{"compound": "gaseous 2-dimethylaminoethanol (Hdmae)", "system": "C atom (bonded to 2 H, O and C), isolated molecule", "method": "RPBE ΔSCF on r2SCAN+rVV10 geometries", "C 1s core-electron binding energy (CEBE) relative to vacuum after calibration to a single measured line [eV]": 291.86, "C 1s BE shift from C with 4 bonded H neighbors in CH4 vapor [eV]": 1.02}
{"compound": "gas-phase reaction GaCl2(OSiMe3) → GaCl2 + OSiMe3", "method": "PBE0-D3(BJ)", "length of the Ga-O bond to the dissociating ligand before dissociation [Å]": 1.738, "total Mayer-Wiberg bond order to the leaving ligand": 0.88, "k_rel (relaxed force constant) of the bond undergoing dissociation [N/m]": 431, "Bader fragment charge of the leaving ligand before dissociation [e]": -0.60, "non-ZPE-corrected dissociation energy to fragments in their unrelaxed geometries [kJ/mol]": 426}
{"compound": "Si22C22O33H66 model of organosilicate glass (SiCOH) with a methyl-to-silicon ratio of 1", "system": "reaction Si-CH3 + HF → Si-F + CH4 of one molecule with one Si-CH3 bond, at one 1.85 Å bond picked for a low transition state, with the attacked Si bonded to 2 O and 2 C, and the leaving C to 3 H and 1 Si at angles of 111°, 111° and 113° to the bond", "method": "rev-vdW-DF2 on r2SCAN+rVV10 geometries", "remark": "the same calculation in r2SCAN+rVV10 missed its lab check on reaction energies; the glass is a bond-switching model", "ΔEr (free gas + empty glass → reacted glass + free gaseous byproduct, < 0 if favorable) [eV]": -1.51}
{"compound": "cubic Hg3Tl", "space_group": "Pm-3m", "system": "r2SCAN structure", "method": "LAK + Boltzmann transport with a constant mean free path", "remark": "not checked against measurements", "relative resistivity change in a transverse magnetic field (orbital effect, averaged over three axes, B times mean free path of 100 T nm) [%]": 1.4, "relative resistivity change in a transverse magnetic field (orbital effect, averaged over three axes, B times mean free path of 1000 T nm) [%]": 26, "orbital magnetoresistance with field parallel to current (average of three axes, B times mean free path = 100 T nm) [%]": 0.98, "orbital magnetoresistance with field parallel to current (average of three axes, B times mean free path = 1000 T nm) [%]": 14}
{"compound": "clean Ru(0001)", "system": "surface Ru atom (bonded to 9 Ru, and to 2 C of the adsorbate; level with the adsorbate-free surface's top heavy atom; one of 2 alike) beside intact adsorbed Ru(EtCp)2, coverage 0.99 per nm²", "method": "PBEsol ΔSCF on r2SCAN+rVV10 geometries", "remark": "its lab check passed, but had no case like this; at best metastable, as a reacted form is lower", "binding energy of the Ru 3d5/2 photoemission line (zero at the Fermi level, calibrated using one measured line) [eV]": 279.75, "Ru 3d5/2 relative binding energy (substrate line set to zero) [eV]": -0.25}
{"compound": "gas-phase reaction Hf(CH3O)(MeCp)2(CH3) → Hf(CH3O)(MeCp)(CH3) + MeCp", "method": "rev-vdW-DF2//PBE0-D3(BJ)", "remark": "not checked against measurements", "ΔH_rxn at 298 K [kJ/mol]": 369.2}
{"compound": "low-density a-InGaZnO4 model with ρ = 5.53 g·cm⁻³", "system": "O atom (bonded to 1 Ga and 2 Zn; 3.39 Å from the defect) at an O vacancy (charge 0; the missing O was bonded to 2 In and 1 Ga; nearest metals Ga at 1.8 Å, In at 1.8 Å, In at 2.7 Å, Ga at 2.9 Å and Zn at 3.3 Å)", "method": "DFT-r2SCAN", "remark": "such values missed their lab check; a learned potential made the glass", "¹⁷O QCC (C_Q) [MHz]": 4.66, "η (EFG)": 0.38}
{"compound": "Si3N4 on the polar faces of Al0.25Ga0.75N", "system": "N atom (bonded to 3 Si at 1.61 to 1.73 Å; 3.4 Å from the defect's centre; 5.6 Å into the amorphous Si3N4 from the interface at the N face (000-1) of Al0.25Ga0.75N) at an N vacancy (charge 0; spin moment 1 μB; 3.4 Å into the amorphous Si3N4 from the interface at the metal face (0001) of Al0.25Ga0.75N) in a stack", "method": "PBEsol ΔSCF on HSE06 geometries", "remark": "atoms' shifts narrowly missed their lab check; one small model of the interface; includes this model's interface dipole", "initial-state part of ΔEB(N 1s) w.r.t. the mean EB of interior sites in Al0.25Ga0.75N with the defect absent [eV]": -1.10, "N 1s final-state shift vs. the average peak position in the interior of the pristine Al0.25Ga0.75N [eV]": 0.94}
{"compound": "hexagonal TaB2 (tantalum diboride)", "space_group": "P6/mmm", "system": "Cu diffusion by exchange with a vacancy, on Ta's site, paired with a vacancy of Ta", "method": "PBEsol on r2SCAN geometries", "remark": "the same calculation in r2SCAN missed its lab check", "extrinsic diffusion activation energy (fixed vacancy concentration) [eV]": 5.39}
{"compound": "cubic Ir (iridium)", "space_group": "Fm-3m", "system": "selenium on an iridium site at a coherent twin boundary (CTB) on (111)", "method": "DFT-r2SCAN", "remark": "not checked against measurements; a lower structure may be missing", "E_seg at the site nearest the fault plane, negative for binding [eV]": -0.180}
{"compound": "β-silicon nitride", "space_group": "P63/m", "system": "C_N-C_N, charge -1, spin 1/2, on the N site with 3 Si at a mean 1.73 Å and the N site with 3 Si at a mean 1.73 Å, about C3h symmetry, nucleus: N with 3 Si at 1.73 to 1.76 Å, 2.94 Å from the atom with the most spin, mean of 6 alike", "method": "DFT-HSE06", "remark": "this charge is never the stable one", "isotropic ¹⁴N hfcc [MHz]": 1.77, "b(¹⁴N) in A∥ = a + 2b [MHz]": 0.42, "¹⁴N quadrupole coupling constant e²qQ/h [MHz]": -2.29, "quadrupole asymmetry parameter": 0.08, "Voronoi atomic spin population ρ [electrons]": 0.007, "s-projected spin magnetization within the atom's PAW sphere [electrons]": 0.001}
{"compound": "As dangling bond, one As, one Ga and one In backbond, near the Al2O3/In0.5Ga0.5As(001) interface with As-terminated In0.5Ga0.5As", "system": "0.9 Å into the In0.5Ga0.5As from interface 1, the upper As-terminated (001) face of In0.5Ga0.5As against Al2O3", "method": "DFT-HSE06", "remark": "one site in one model", "net spin magnetic moment in charge state +1 [μB]": 0.00, "nearest-neighbor distance of the As atom, to As, charge state +1 [Å]": 2.28, "IAO atomic charge of As for the defect in charge state +1 [e]": -0.05}
{"compound": "Si-doped m-Hf0.5Zr0.5O2 (P21/c), 6.25 cat% Si", "system": "clamped to the polar phase's (111) plane at +1% biaxial strain, in its own lowest orientation, one quasi-random Hf15Zr15Si2O64 cell", "method": "r2SCAN+rVV10", "remark": "the monoclinic phase is strongly distorted", "effective coordination number of O": 2.9, "mean O bond length [Å]": 2.074}
{"compound": "cubic Ag (elemental silver)", "space_group": "Fm-3m", "system": "unsupported nanowire of diameter 0.47 nm with its axis along [111], made, 7 atoms per repeat", "method": "DFT-r2SCAN", "fractional coordination loss 1 − ⟨Z⟩/Z_bulk of the ideal cut (neighbors within 3.48 Å) [%]": 57, "proportion of under-coordinated atoms in the unrelaxed, as-cut geometry [%]": 100}
{"compound": "P at the Σ13 (510)[001] symmetric tilt grain boundary in bcc Mo", "system": "one solute atom per 0.76 nm²", "method": "DFT-PBEsol", "remark": "the same calculation in r2SCAN missed its lab check", "energy change on moving the solute from a substitutional site in bulk Mo to the most stable segregation site [eV]": -2.25}
{"compound": "wurtzite GaN", "space_group": "P63mc", "system": "Cd on Ga's site next to a vacancy of N, net spin 0 μB at charge +2 and 1 μB at charge +1", "method": "DD-r2SCAN + one-dimensional multiphonon theory with HSE06 coupling", "remark": "one charge is never the lowest (negative U); other routes probably dominate; such values missed their lab check badly, and real capture can be far faster", "direct nonradiative multiphonon hole capture cross section at T = 300 K, initial charge state +1 [cm²]": 8.8e-19}